| Compound | Symmetry | System | Theory | Remark | Result |
|---|---|---|---|---|---|
| GaAl2P3 | P3m1 | -2.4% biaxial strain in the (0001) plane | PBEsol+D3 | - | hole effective mass (harmonic mean over directions) 0.299 m0 |
| ordered Sc0.8In0.2N | R-3m | (10-10) plane strained biaxially by +0.75% | DFT (PBE) | - | hole effective mass (harmonic mean over directions) 0.399 m0; E_strained − E_unstrained 1.605 meV per atom; direction-averaged in-plane stress σip (positive for tension) 3.082 GPa |
| ZrSi7C8 | P3m1 | - | DFT (PBEsol) | - | hole effective mass (harmonic mean over directions) 0.906 m0 |
| Mg3GeO4 | Cm | - | rev-vdW-DF2 | doubtful | hole effective mass (harmonic mean over directions) 2.299 m0 |
| Li2GaAlGe2 | R3m | - | mBJ | - | hole effective mass (harmonic mean over directions) 0.101 m0 |
| CdPbS2 | R3m | under 4 GPa pressure | PW91 | - | hole effective mass (harmonic mean over directions) 0.793 m0 |
| C3Si2 | R3m | (0001) plane strained biaxially by +0.5% | DFT (r2SCAN) | - | hole effective mass (harmonic mean over directions) 0.599 m0 |
| ZnPbF4 | Cmc21 | - | DFT (PBEsol) | - | hole effective mass (harmonic mean over directions) 2.352 m0 |
| ordered Cd0.2Zn0.8Te | I-4m2 | +1% strain applied along the [001] axis | DFT (PBE) | - | hole effective mass (harmonic mean over directions) 0.191 m0 |
| ordered Ga0.5In1.5O3 | Cm | (001) plane strained biaxially by +0.8% | DFT (LDA) | doubtful | hole effective mass (harmonic mean over directions) 1.468 m0 |
| Li2VNbO6 | P4/m | on the lattice of Li2TaNbO6 | DFT (PBE) | doubtful | hole effective mass (harmonic mean over directions) 1.850 m0 |
| ordered CuIn0.5Al0.5O2 | C2/m | - | DFT (PBE) | doubtful | hole effective mass (harmonic mean over directions) 3.687 m0 |
| ordered YTa0.5Nb0.5O4 | C2 | (100) plane strained biaxially by -2.25% | DFT (PBEsol) | doubtful | hole effective mass (harmonic mean over directions) 2.056 m0 |
| Al2GaSb3 | I-4m2 | -1% strain applied along the [001] axis | DFT (PBE) | - | hole effective mass (harmonic mean over directions) 0.127 m0; E_strained − E_unstrained 0.504 meV per atom; uniaxial normal stress (compression negative) -0.555 GPa |
| Sr3O2S | P-3m1 | - | DFT (r2SCAN) | - | hole effective mass (harmonic mean over directions) 0.799 m0 |
| Hf2LaNaO6 | I-42m | +2% strain applied along the [001] axis | DFT (PBEsol) | - | hole effective mass (harmonic mean over directions) 1.152 m0; uniaxial normal stress (compression negative) 5.658 GPa |
| ordered Ba2ZnAs0.5P0.5Bi | Cm | (001) plane strained biaxially by -1.5% | DFT (PBE) | doubtful | hole effective mass (harmonic mean over directions) 0.264 m0 |
| AsTaF8 | Cmmm | under 1.5 GPa pressure | PBE+D3(BJ) | doubtful | hole effective mass (harmonic mean over directions) 2.228 m0 |
| ordered Ga0.4Al0.6Sb | Cm | - | PBEsol+D3 | - | hole effective mass (harmonic mean over directions) 0.095 m0 |
| CsLuC2O6 | C2/c | - | MS2 | doubtful | hole effective mass (harmonic mean over directions) 2.709 m0 |
| MgSnSeTe | R3m | - | DFT (LDA) | doubtful: the gap is so narrow that the bands may be inverted | hole effective mass (harmonic mean over directions) 0.174 m0 |
| CuTe2I | P21/c | +6.75% shear strain between [001] and [010] | r²SCAN+D3(BJ) | - | hole effective mass (harmonic mean over directions) 0.679 m0; E_strained − E_unstrained 6.077 meV per atom; shearing stress 0.917 GPa |
| tetragonal PbTiO3 | P4mm | -0.8% uniaxial strain along [110] | optB88-vdW | - | hole effective mass (harmonic mean over directions) 0.476 m0 |
| Zr3GeO8 | Pmmm | - | mBJ | - | hole effective mass (harmonic mean over directions) 2.677 m0 |
| Ga5In2P7 | R3m | - | DFT (PBEsol) | - | hole effective mass (harmonic mean over directions) 0.234 m0 |
| La2ScAlO6 | R-3 | +1% uniaxial strain along [1-100] | DFT (PBEsol) | - | hole effective mass (harmonic mean over directions) 1.361 m0; E_strained − E_unstrained -0.558 meV per atom; uniaxial normal stress (compression negative) 2.232 GPa |
| Ge5Si11 | Pm | +1% biaxial strain in the (001) plane, other dimensions held | DFT (PBE) | - | hole effective mass (harmonic mean over directions) 0.151 m0; E_strained − E_unstrained 2.743 meV per atom; direction-averaged in-plane stress σip (positive for tension) 1.990 GPa |
| ordered Sn0.625Ge0.375O | Cm | under 1 GPa pressure | rev-vdW-DF2 | - | hole effective mass (harmonic mean over directions) 1.789 m0 |
| InSc5N6 | P2/m | -2% strain applied along the [010] axis | DFT (PBE) | - | hole effective mass (harmonic mean over directions) 0.394 m0; E_strained − E_unstrained 5.421 meV per atom; uniaxial normal stress (compression negative) -7.520 GPa |
| MgCd2Zn2O5 | C2/m | -1.5% uniaxial strain along [100] | DFT (PBE) | - | hole effective mass (harmonic mean over directions) 1.299 m0; E_strained − E_unstrained 1.250 meV per atom; uniaxial normal stress (compression negative) -2.206 GPa |
| AlInYN3 | P-3m1 | ordering with P-3m1 symmetry, 33% of pairs unlike | DFT (PBEsol) | - | hole effective mass (harmonic mean over directions) 0.621 m0 |
| ordered AlP0.25As0.5Sb0.25 | Cm | - | DFT (r2SCAN) | - | hole effective mass (harmonic mean over directions) 0.269 m0 |